Simulation summary

A Ni-on-Cu substitution (site 3 of 4) in Cu8GaAl2 [No. 2] (1 out of 24) was studied in r2SCAN, where its electronic DOS in a window of about ±0.4 eV centered on the Fermi energy equals 0.262 states/eV per atom. TaNi6Cu5 [No. 10] was studied in HSE06 (remark: doubtful: it includes the strain energy of another functional's geometry), where its formation energy from the elements equals 0.02 eV per atom.